compound	symmetry	theory	remark	formation energy from the elements [eV per atom]	lab value
FeRu5Sn6	No. 12	r2SCAN+rVV10	-	-0.07	-
NbNO5	No. 129	DFT-PBEsol	-	-1.23	-
V2N	No. 136	DFT-PBEsol	-	-1.04	V2N (P-31m): formation enthalpy -264.5 kJ/mol (298 K)
Au2MgGeS4	Pmn21	DFT-r2SCAN	-	-0.52	-
Ag3Pd5	No. 8	DFT-HSE06	doubtful: it includes the strain energy of another functional's geometry	-0.08	-
ordered MoSe1.5Te0.5	No. 156	r2SCAN+rVV10	-	-0.62	-
Ti2Au2C	No. 166	RPA@r2SCAN	-	-0.55	-
MnFeNi6	P4/mmm	DFT-r2SCAN	doubtful: it includes the strain energy of another functional's geometry	-0.17	-